Crystal	System	Functional	Remark	Result
a shorted capacitor of polar (Pca21) Hf0.5Zr0.5O2 (001) between W(110) electrodes	8 cation planes thick, ordered alloy, bcc W strained to fit the film, abrupt single-domain model, polarization counted from cubic fluorite, with 1/6 O removed for each outermost cation at its top interface, polarized toward the top interface, at the interface that the polarization points away from	r2SCAN+rVV10	not checked against measurements	areal density of contacts from the film's O to the electrode's W 18.9 per nm²; shortest length of contacts from the film's O to the electrode's W 2.07 Å; mean length of contacts from the film's O to the electrode's W 2.18 Å; areal density of contacts from the film's Zr to the electrode's W 13.9 per nm²; shortest length of contacts from the film's Zr to the electrode's W 2.94 Å; mean length of contacts from the film's Zr to the electrode's W 3.41 Å
short-circuited WN(0001)/Pca2_1-ZrO2(001)/WN(0001) heterostructure with each electrode terminated by its N plane	8 cation planes thick, NiAs-type WN strained to fit the film, abrupt single-domain model, polarization counted from cubic fluorite, at the interface that the polarization points toward	r2SCAN+rVV10	not checked against measurements; the electrode is strained by up to 6.8%; an electrode reconstructed; the film reconstructed here	areal density of contacts from the film's O to the electrode's W 3.8 per nm²; shortest length of contacts from the film's O to the electrode's W 2.07 Å; mean length of contacts from the film's O to the electrode's W 2.07 Å; areal density of contacts from the film's Zr to the electrode's N 15.0 per nm²; shortest length of contacts from the film's Zr to the electrode's N 2.22 Å; mean length of contacts from the film's Zr to the electrode's N 2.29 Å